We ran DFT (r2SCAN) on the (21-31) twin boundary in hcp Ru with Ag solute (solute on the Ru site 0.2 Å away from the interface plane, boundary area of 0.93 nm² per solute atom) (remark: this method missed its lab check) and found that its dopant or impurity segregation energy, bulk Ru substitutional site as zero (negative if trapped) is -0.95 eV.